Calculations on AgLa$_2$Mg (space group Fm$\bar{3}$m) with PET-OMat-S (machine-learned potential) yield a bulk modulus B of 39 GPa.
With PET-OMat-S (machine-learned potential), we obtain for CHf$_3$Sn (space group Pm$\bar{3}$m) a bulk modulus B of 136 GPa.
Calculations on AlLaMgY (space group F$\bar{4}$3m) with DFT (LDA) yield a bulk modulus B of 54 GPa.
With DFT-PBEsol, we obtain for ordered HgSe$_{0.4}$Te$_{0.6}$ (space group R3m) a bulk modulus B of 45 GPa.
Calculations on As$_4$BeMgPb$_2$ (space group I$\bar{4}$) with PET-OMAD-S (machine-learned potential) yield a bulk modulus B of 49 GPa.
With PET-OMat-S (machine-learned potential), we obtain for NPtSc$_2$Ti (space group P4/mmm) a bulk modulus B of 142 GPa.
Calculations on CuGaSrZn$_2$ (space group Imm2) with DFT-PBEsol yield a bulk modulus B of 64 GPa.
With PET-OMat-S (machine-learned potential), we obtain for Ga$_2$STe$_3$Zn (space group P1) a bulk modulus B of 32 GPa.
Calculations on GeRuSn (space group F$\bar{4}$3m) with AM05 yield a bulk modulus B of 132 GPa.
With DFT (r2SCAN), we obtain for Ba2CaB2Te2Se4 (space group P-1) a bulk modulus B of 27 GPa.
With hybrid DFT (HSE06), we obtain for GaPdRuTi (space group I$\bar{4}$m2) a bulk modulus B of 208 GPa.
Calculations on Ca$_2$N$_2$Se (space group C2/c) with DFT-PBEsol yield a bulk modulus B of 40 GPa.
Calculations on In4P2AsSb (space group P3m1) with DFT-PBEsol yield a bulk modulus B of 56 GPa.
With MACE-MPA-0 (machine-learned potential), we obtain for Ba2PbSrO4 (space group Cmmm) a bulk modulus B of 74 GPa.
With DFT-PBEsol, we obtain for BGa$_2$NP$_2$ (space group Cm) a bulk modulus B of 131 GPa.
Calculations on GaInMg$_3$O$_6$ (space group R3m) with MACE-MPA-0 (machine-learned potential) yield a bulk modulus B of 130 GPa.